Simulation summary

At the r2SCAN+rVV10 level, a (0001)-oriented surface of Al2 Te4 Zr1 (R3m, rhombohedral) shows an E<sub>surf</sub> of 0.1 J m⁻². According to r2SCAN, a (11-20)-oriented surface of Cu1 Nd1 O3 (R-3c, rhombohedral) has an E<sub>surf</sub> of 1.3 J m⁻². At the r2SCAN level, a (110)-oriented surface of wurtz-stannite Ag<sub>2</sub>CdSiS<sub>4</sub> shows an E<sub>surf</sub> of 0.3 J m⁻². At the r2SCAN level, a (110)-oriented surface of Al7 Cu24 Te1 (Pm-3m, cubic) shows an E<sub>surf</sub> of 1.4 J m⁻². According to r2SCAN+rVV10, a (100)-oriented surface of Al1 Ba3 N3 (P2<sub>1</sub>/c, monoclinic) has an E<sub>surf</sub> of 0.5 J m⁻². At the r2SCAN level, a (110)-oriented surface of ordered Mg<sub>0.5</sub>Cd<sub>0.5</sub>SnAs<sub>2</sub> (I-4, tetragonal) shows an E<sub>surf</sub> of 0.6 J m⁻². At the r2SCAN level, the (112) surface of stannite Cu2HgSnSe4 (I-42m) shows an E<sub>surf</sub> of 0.4 J m⁻². According to r2SCAN, the (10-11) surface of Mg15BeO16 (R3m) has an E<sub>surf</sub> of 1.8 J m⁻². According to r2SCAN+rVV10, a (210)-oriented surface of P4 Si1 Sr4 (P-43n, cubic) (remark: may be polar) has an E<sub>surf</sub> of 0.9 J m⁻². According to r2SCAN, the (10-11) surface of PbScIn9Hf(BO3)12 (P3) has an E<sub>surf</sub> of 1.5 J m⁻². At the r2SCAN level, a (100)-oriented surface of Al2 Be1 N4 Sn1 (Pmc2<sub>1</sub>, orthorhombic) shows an E<sub>surf</sub> of 2.2 J m⁻². According to PBEsol, a (011)-oriented surface of Mn4 N5 Sc1 (Immm, orthorhombic) has an E<sub>surf</sub> of 1.1 J m⁻².